Calculated properties

## the reaction SiCl2CH3* → CH3* + SiCl2* on Si-terminated IrSi(011) (axes b < a < c)
r2SCAN+rVV10//rev-vdW-DF2 results
remark: not checked against measurements
reaction energy for separately adsorbed reactants and products: -0.47 eV

## Nb(100) substrate with a pseudomorphic Au coating, 1 monolayer
r2SCAN+rVV10 results
E_vac − EF: 4.92 eV
minimum first-layer–substrate Nb distance: 2.82 Å
mean Bader charge per first-layer atom: -0.72 e
absolute value of the Hirshfeld-projected spin moment per atom, top layer: 0.00 Bohr magnetons
first moment of the top layer's d-projected DOS relative to EF: -4.30 eV